According to DFT-r2SCAN, La solute at the Σ5(310)[001] STGB in bcc Mo (solute on the Mo site 1.2 Å away from the interface plane, boundary area of 0.78 nm² per solute atom) (remark: this method missed its lab check) has an impurity segregation energy with respect to the substitutional position in bulk Mo (negative = attractive) of -1.29 eV.